DFT (r2SCAN) predicts that a Ga atom (bonded to 5 O; 2.59 Å from the defect) at interstitial H (charge -1; as a hydroxyl; nearest metals Ga at 2.5 Å, Ga at 2.5 Å, Ga at 2.6 Å, Ga at 2.6 Å and Ga at 3.0 Å) in amorphous ternary oxide containing indium and gallium in a mole ratio of 1 to 5 (remark: not checked against measurements; a learned potential made the glass; metals trap two of the electrons, and in HSE06 such forms are almost never as stable as charge +1; without the cell's charged background, about 0.2 eV higher per unit of positive charge; with the core hole its sign may differ) has an initial-state Ga 1s binding-energy shift (relative to its element's mean in the defect-free film) of -0.16 eV and an initial-state Ga 1s binding-energy shift (relative to the same atom without the defect) of 0.21 eV.

DFT (r2SCAN) gives a Ga atom (with a share of the trapped electrons; neighbours O at 1.90, 1.91 and 1.97 Å; nearest metal Zn at 2.46 Å; 2.39 Å from the defect) at interstitial H (charge -1; as a hydroxyl; nearest metals Ga at 2.4 Å, Ga at 2.5 Å, Zn at 2.8 Å, Ga at 2.9 Å and Ga at 3.0 Å) in amorphous ternary oxide containing gallium and zinc in a mole ratio of 5 to 1 (remark: not checked against measurements; a learned potential made the glass; metals trap two of the electrons; includes a lasting rearrangement of the glass; without the cell's charged background, about 0.2 eV higher per unit of positive charge; with the core hole its sign may differ) an initial-state Ga 1s binding-energy shift (relative to its element's mean in the defect-free film) of -0.37 eV and an initial-state Ga 1s binding-energy shift (relative to the same atom without the defect) of -0.60 eV.

DFT (r2SCAN) gives a Ga atom (bonded to 4 O; to 5 O without the defect; 2.56 Å from the defect) at an O vacancy (charge +2; the missing O was bonded to 2 Ga and 2 Zn; nearest metals Ga at 2.2 Å, Zn at 2.4 Å, Zn at 2.5 Å, Ga at 2.6 Å and Ga at 3.2 Å) in amorphous ternary oxide containing gallium and zinc in a mole ratio of 1 to 1 (remark: not checked against measurements; a learned potential made the glass; without the cell's charged background, about 0.2 eV higher per unit of positive charge; with the core hole its sign may differ) an initial-state Ga 1s binding-energy shift (relative to its element's mean in the defect-free film) of 0.40 eV and an initial-state Ga 1s binding-energy shift (relative to the same atom without the defect) of 0.33 eV.

DFT (r2SCAN) gives a Ga atom (bonded to 5 O; 3.96 Å from the defect) at an O vacancy (charge 0; the missing O was bonded to 3 Ga; nearest metals Ga at 1.7 Å, Ga at 1.7 Å, Ga at 2.1 Å, Ga at 3.1 Å and Ga at 3.2 Å) in amorphous-phase Ga2O3 (remark: not checked against measurements; a learned potential made the glass; with the core hole its sign may differ) an initial-state Ga 1s binding-energy shift (relative to its element's mean in the defect-free film) of -0.11 eV and an initial-state Ga 1s binding-energy shift (relative to the same atom without the defect) of -0.14 eV.

DFT (r2SCAN) predicts that a Ga atom (bonded to 5 O; 3.68 Å from the defect) at an O vacancy (charge +2; the missing O was bonded to 3 Ga; nearest metals Ga at 2.1 Å, Ga at 2.4 Å, Ga at 2.5 Å, In at 3.2 Å and Ga at 3.3 Å) in amorphous ternary oxide containing indium and gallium in a mole ratio of 1 to 2 (remark: not checked against measurements; a learned potential made the glass; without the cell's charged background, about 0.2 eV higher per unit of positive charge; with the core hole its sign may differ) has an initial-state Ga 1s binding-energy shift (relative to its element's mean in the defect-free film) of 0.26 eV and an initial-state Ga 1s binding-energy shift (relative to the same atom without the defect) of -0.01 eV.

DFT (r2SCAN) gives a Ga atom (bonded to 4 O; 3.89 Å from the defect) at an O vacancy holding two H (charge 0; as two H on metals; the missing O was bonded to 2 Ga and 1 Zn; nearest metals Ga at 1.7 Å, Zn at 1.8 Å, Ga at 2.1 Å, Ga at 3.0 Å and Ga at 3.3 Å) in amorphous ternary oxide containing gallium and zinc in a mole ratio of 2 to 1 (remark: not checked against measurements; a learned potential made the glass; with the core hole its sign may differ) an initial-state Ga 1s binding-energy shift (relative to its element's mean in the defect-free film) of 0.14 eV and an initial-state Ga 1s binding-energy shift (relative to the same atom without the defect) of -0.25 eV.